Calculated properties

MgRuIn (Amm2, #38) / GGA-PBEsol / lowest q = 0 optical phonon frequency ν_opt (minus sign if imaginary): 71.26 cm^-1
NbCu3 (Fm-3m, #225) / r2SCAN meta-GGA / density of states within about 0.2 eV of the Fermi energy: 0.358 states/eV per atom / average Fermi velocity: 4.215 10⁵ m/s
HfSiSe (P4/nmm) / PET-OMat-S (machine-learned potential) / lowest q = 0 optical phonon frequency ν_opt (minus sign if imaginary): 88.45 cm^-1
CdPb3S2SeTe (I4mm, #107), in the MgPb3S2SeTe lattice / r2SCAN meta-GGA (remark: doubtful: the gap is so narrow that the bands may be crossed or inverted) / calculated bandgap energy: 0.03 eV
Cu2Ni (P-3m1) / vdW-DF2 / cell volume per atom: 12.5 Å3/atom
CrMg2AuN (P4/mmm) / HSE06 hybrid DFT (remark: not the ground state) / calculated bandgap energy: 0.00 eV
COSe (R3m, #160), ε_biax = +3% in the (10-10) plane / DFT-LDA / electron band mass: 1.21 m0
Ta2Nb2VC5 (R3m, #160), (0001) biaxial strain, ε_∥ = +1.5%, ε_⊥ = 0 / r2SCAN meta-GGA (remark: doubtful) / E(ε) − E(0): 10.48 meV atom⁻¹
AuCd2 (Immm, #71) / GGA-PBEsol / density of states within about 0.2 eV of the Fermi energy: 0.290 states/eV per atom / average Fermi velocity: 12.71 10⁵ m/s
RuMoN2 (R-3m, #166) / DFT-LDA / calculated bandgap energy: 0.00 eV
TiRuBi2O8 (Amm2) / DFT-LDA (remark: doubtful: it includes the strain energy of another functional's geometry) / E_form: -1.98 eV per atom
MoSn2S2Se4 (P3m1, #156), under an applied pressure of 3 GPa / DFT-LDA / calculated bandgap energy: 0.00 eV
Fe2Ru9Au (P4/mmm, #123) / r2SCAN meta-GGA (remark: doubtful) / theoretical density: 12.32 g/cm^3 / average nearest-neighbor distance: 2.638 angstrom / length of lattice vector a: 3.803 angstrom / c lattice constant: 11.36 angstrom / mean bond length between the Au site and its 12 nearest neighbours: 2.738 angstrom
Ni3Sn4 (C2/m, #12), -3.6% strain along [100], no Poisson relaxation / SevenNet-l3i5 (machine-learned potential) / E(ε) − E(0): 10.35 meV atom⁻¹ / axial stress under uniaxial loading (tensile positive): -5.306 GPa
TaMnNi2 (P4/mmm, #123) / r2SCAN meta-GGA / bulk modulus K: 201 GPa
yttrium orthotantalate (Cmc2_1, #36) / r2SCAN meta-GGA / isotropic aggregate V_S: 3.267 km/s / θ_D from the mean sound velocity: 457.0 K
Cd2Hg2ZnSe5 (I-4m2, #119) / HSE06 hybrid DFT / calculated lowest direct bandgap: 0.784 eV
CoPtAl2 (P2_1, #4) / HSE06 hybrid DFT / magnetization M: 0.28 μB/atom
As2S2Se (R3m, #160), ε_biax = -0.5% in the (0001) plane / HSE06+D3 / cell volume per atom: 20.9 Å3/atom
BaSrTiRuO6 (F-43m, #216) / rVV10 / density of states within about 0.2 eV of the Fermi energy: 0.234 states/eV per atom / near-E_F spin polarization: -88.85 % / largest single-site spin moment (m_max): 1.381 Bohr magnetons
NiAs-type BaO (P63/mmc) / HLE16 / electron band mass: 0.69 m0 [observed: BaO (phase not stated): electron mass = 0.59 m_e (600 K, Hall mobility)]
Si3As4 (P-43m), -4.5% uniaxial strain along [111], other dimensions held / r2SCAN meta-GGA / E(ε) − E(0): 21.42 meV atom⁻¹ / axial stress under uniaxial loading (tensile positive): -7.309 GPa
LiY2RuO6 (C2/m, #12), under an applied pressure of 10 GPa / HLE17 / largest single-site spin moment (m_max): 2.070 Bohr magnetons
SrY2F8 (P4/mmm, #123) / mBEEF / E_form: -4.34 eV per atom
TaCo4Ti5 (P4/mmm, #123) / AM05 / calculated bandgap energy: 0.00 eV
MgZrS2 (P63/mmc) / MACE-MPA-0+D3(BJ) (machine-learned potential) / cell volume per atom: 17.0 Å3/atom
ordered Ga0.2Al0.8N (I-4, #82), +3% strain along [110], no Poisson relaxation / HSE06 hybrid DFT / calculated bandgap energy: 4.43 eV
SrCuO2 (Cmcm, #63), ε_[010] = +1%, uniaxial / GGA-PBEsol / density of states within about 0.2 eV of the Fermi energy: 0.732 states/eV per atom / near-E_F spin polarization: -1.44 % / largest single-site spin moment (m_max): 0.095 Bohr magnetons
Pb3In2O5Se (P4/mmm), on the lattice of Ba3In2O5Se / HSE06 hybrid DFT / calculated bandgap energy: 0.72 eV
alpha-selenious anhydride / r2SCAN+D4 / calculated bandgap energy: 3.97 eV
Hf3O (P-31c, #163) / r2SCAN meta-GGA / theoretical density: 13.49 g/cm^3 / average nearest-neighbor distance: 2.272 angstrom / length of lattice vector a: 5.556 angstrom / c lattice constant: 10.16 angstrom / mean bond length between the Hf site and its 2 nearest neighbours: 2.273 angstrom
Ge4SeTe3 (Cm), +3.6% shear strain between [010] and [001] / PET-MAD-S 1.6 (machine-learned potential) / E(ε) − E(0): 5.148 meV atom⁻¹ / shear component of the stress tensor: 1.695 GPa